DFT results

| formula | space group | case | method | result |
|---|---|---|---|---|
| ZrAgSn2 | P4/mmm, no. 123 | - | PET-OMat-S (machine-learned potential) | volume 21.8 A^3/atom |
| MgHfN2 | R-3m | (10-10) surface, 5.5 Å film | DFT (PBEsol) | surface energy σ 3.43 J/m^2 |